Calculated properties

## InGaZnO₄ with an amorphous structure, O atom (of a hydroxyl; neighbours Zn at 1.93 Å (which has 4 O), Ga at 1.96 Å (6 O); H at 0.992 Å; 0.99 Å from the defect) at interstitial H (charge -1; as a hydroxyl; nearest metals Zn at 2.2 Å, Ga at 2.2 Å, Ga at 2.6 Å, Zn at 2.8 Å and In at 3.1 Å)
LAK on r2SCAN geometries results
remark: such values missed their lab check; a learned potential made the glass; metals trap two of the electrons, and in HSE06 such forms are almost never as stable as charge +1; includes a lasting rearrangement of the glass; the sign means little, as η is near 1
¹⁷O quadrupolar coupling constant C_Q: -4.78 MHz
asymmetry parameter η of the electric field gradient tensor: 0.83